First-principles data

1. Pbcn ZrO₂ (010) slab in vacuum (5 cation layers), bare slab, Miller indices for a 5.0 × 5.6 × 5.2 Å cell: r2SCAN+rVV10 (remark: the same calculation in HSE06 missed its lab check; the Pbcn crystal isn't quite a minimum; it may have no barrier to the lower form; only metastable; the k-mesh can miss a band edge) bulk-referenced IP of the surface with the higher vacuum energy 5.20 eV, ionization energy from the bulk VBM at the surface with the lower vacuum level 5.17 eV